AlCuPt₂ (Pmmm) | r2SCAN | volume: 13.8 Å³ per atom
AlZnBaSi₂ (I4̄m2), neutral Ba-site vacancy, 25-atom simulation cell | HSE06 | DOS within ~0.4 eV of EF: 0.234 states/eV per atom
CrPd14Te (P4/mmm), neutral Pd vacancy (site 3 of 5), 32-atom cell | PBEsol (remark: doubtful) | M_tot per cell: 5.15 μB
Zr₄S₇Se (Cm), 2D slab, 1-layer slab | evGW0@r2SCAN | calculated direct band gap: 2.696 eV
tetragonal yttrium disilicide, substitutional In impurity at the Y site, 1 out of 10 | HSE06 | DOS within ~0.4 eV of EF: 0.345 states/eV per atom
Ca9In4 (I4/m), (101) surface, 14.7 Å film | LDA | DOS within ~0.2 eV of EF: 0.784 states/eV per atom
tantalum diselenide (P6̄m2), substitutional Sr impurity at the Ta site (site 3 of 3), 1 out of 16 | SevenNet-l3i5 (machine-learned potential) (remark: doubtful: it includes the strain energy of another functional's geometry) | substitution energy: 1.00 eV
SnPtGe (F-43m), (110) surface, 4.4 Å film | optB88-vdW | DOS within ~0.2 eV of EF: 0.479 states/eV per atom